First-principles data

Crystal & Symmetry & Case & Functional & Result \\
\hline
BaCd2Zn2Se4S & P-4m2 & - & DFT-HSE06 & calculated least direct gap 2.32 eV \\
AcVO₄ & P2₁/c & temperature: 600, mass of: Ac, mass: 138.9 & Boltzmann equation in r2SCAN, with Ac's mass set to 138.9 & mean lattice thermal conductivity at 600 K by the Boltzmann equation in r2SCAN, with one element's mass changed 1.57 W/(m K); lattice thermal conductivity in its best direction at 600 K by the Boltzmann equation in r2SCAN, with one element's mass changed 1.83 W/(m K); lattice thermal conductivity in its worst direction at 600 K by the Boltzmann equation in r2SCAN, with one element's mass changed 1.41 W/(m K); ratio of the best direction's lattice thermal conductivity to the worst's at 600 K by the Boltzmann equation in r2SCAN, with one element's mass changed 1.29; mean lattice thermal conductivity with one isotope of each element at 600 K by the Boltzmann equation in r2SCAN, with one element's mass changed 1.57 W/(m K); mean width of the phonons, as a share of their frequency, at 600 K by the Boltzmann equation in r2SCAN, with one element's mass changed 5.30 % \\